Computed values

Formula & Method & Average distance an electron travels between collisions at room temperature [nm] \\
\hline
hexagonal hafnium diboride & DFT (r2SCAN) & 45.80 \\